DFT results

| formula | case | functional | remark | attacked-B Bader charge [e] | QTAIM charge of the leaving C atom [e] |
|---|---|---|---|---|---|
| a-SiBCN containing 8 at.% H (Si<sub>28</sub>B<sub>24</sub>N<sub>54</sub>C<sub>8</sub>H<sub>10</sub> cell) | reaction B-C + H2O → B-OH + H-C of one molecule with one B-C bond, at one 1.42 Å bond picked for a low transition state, with the attacked B bonded to 1 N and 1 C, and the leaving C to 1 B and 2 Si at angles of 117° and 125° to the bond, before the molecule comes | r2SCAN+rVV10 | the glass is a bond-switching model | 2.06 | -2.62 |